Calculated properties

Crystal, System, Functional, Remark, Center–ligand internuclear distance R(Cr–C) [Å], R_Cr–P [Å], Smallest carbon–chromium–carbon angle [°], Largest carbon–chromium–carbon bond angle [°], Smallest carbon–chromium–phosphorus angle [°], Maximum C-Cr-P angle [°]
gaseous Cr(CO)4(PH3)⁺, "quartet, cation of: tetracarbonyl(phosphine)chromium", ωB97X-D3(BJ), a ground state's spin is unsure, 2.024, 2.516, 89, 163, 98, 99